{"compound": "interstitial hydrogen in amorphous indium gallium zinc oxide (In:Ga:Zn = 2:1:3)", "system": "simulation cell of 162 atoms, sample ID 7", "method": "HSE06 (relaxed in HSE06) + transition-state theory with r2SCAN prefactors", "remark": "a learned potential made the glass; the activation energy is too high, to judge by measurements", "base-10 logarithm of the defect diffusivity in cm²/s at 100 °C in the +1 charge state": -18.1, "base-10 logarithm of the defect diffusivity in cm²/s at 200 °C in the +1 charge state": -14.6, "base-10 logarithm of the defect diffusivity in cm²/s at 300 °C in the +1 charge state": -12.3, "base-10 logarithm of the defect diffusivity in cm²/s at 400 °C in the +1 charge state": -10.7}
{"compound": "α-quartz silicon(IV) oxide", "system": "Au(Si), charge -2, spin 1/2, about C1 symmetry, nucleus: O with 1 Si at 1.57 Å and 1 Au at 1.97 Å, 1.97 Å from the atom with the most spin, the higher in isotropic coupling's size of 2 such", "method": "DD-PBE0 on HSE06 geometries", "isotropic ¹⁷O HFCC [MHz]": -19.0, "¹⁷O anisotropic HFCC A_aniso (A∥ = A_iso + 2A_aniso) [MHz]": -8.52, "¹⁷O nuclear quadrupole coupling e²Qq/h [MHz]": -4.74, "spin density integrated over the atom's Voronoi cell [electrons]": 0.050}